PET-OMat-S (machine-learned potential) run on Mo2TiZrN2 (Pm, #6) finished: lowest ω_opt(Γ) (< 0 if imaginary) = 129.9 cm^-1
PET-OMat-S (machine-learned potential) run on GdNaSe2 (R-3m, #166), under biaxial strain of -2.4% in the (0001) plane, other dimensions fixed (remark: without LO-TO splitting) finished: highest Γ-point phonon frequency = 190 cm^-1
PET-OMAD-S (machine-learned potential) run on AlGaPbS4 (P4/nbm, #125) finished: elastic tensor component C44 = 19.53 GPa, VRH Poisson's ratio = 0.274, polycrystalline longitudinal elastic wave velocity v_l = 3.918 km s⁻¹, aggregate shear-wave velocity V_S = 2.187 km s⁻¹, Debye characteristic temperature from elastic data = 256.3 K
DFT-HSE06 run on In4P3As (Pmm2, #25) finished: computed band-gap energy = 1.11 eV
MACE-MPA-0 (machine-learned potential) run on Ca2AgAuO4 (C2/m) finished: K_0 = 79 GPa
optPBE-vdW run on LiCsCl2 (P4/nmm, #129) finished: atomic volume = 28.8 Å3/atom
DFT-PBEsol run on Cd6TeS5 (P1, #1) finished: atomic volume = 23.1 Å3/atom
DFT-HSE06 run on Sc4ZnCdO8 (F-43m, #216) finished: computed band-gap energy = 4.79 eV
BEEF-vdW run on SnHgAgCuS4 (I-4, #82) finished: lowest ω_opt(Γ) (< 0 if imaginary) = 32.05 cm^-1
DFT-r2SCAN run on Li4Ge4AsP3 (R3m, #160) (remark: doubtful: the cell and its end members may not have kept one structure) finished: enthalpy of mixing ΔH_mix from the R3m end members LiGeP and LiGeAs = 3.082 meV/atom
MN15-L run on Ag2SrS2 (I4/mmm, #139) finished: hole effective mass m_h* harmonically averaged over directions = 0.685 m0
DFT-HSE06 run on Al2Ga3P4N (R3m, #160) finished: formation energy = -0.44 eV per atom